DFT (PBE) run on Sn2Ge2SSe3 (No. 166) finished: bulk modulus = 54 GPa
DFT (PBEsol) run on Hg2SSe (No. 115) finished: bulk modulus = 55 GPa
PET-MAD-S 1.6 (machine-learned potential) run on CdNa2Ge (No. 216) finished: bulk modulus = 33 GPa
AM05 run on rock-salt titanium carbide finished: bulk modulus = 270 GPa; vs observed: bulk modulus = 242.2 GPa (NaCl structure, from elastic constants)
PET-OMat-S+D3(BJ) (machine-learned potential) run on YAgSTe (Pmm2) finished: bulk modulus = 48 GPa
SevenNet-l3i5 (machine-learned potential) run on Al3InO6 (No. 8) finished: bulk modulus = 152 GPa
SevenNet-l3i5+D3(BJ) (machine-learned potential) run on titanium orthosilicate (TiSiO4) (No. 216) finished: bulk modulus = 107 GPa
revTPSS run on fcc La (Fm-3m) finished: bulk modulus = 27 GPa; vs observed: bulk modulus = 23.1 GPa (fcc)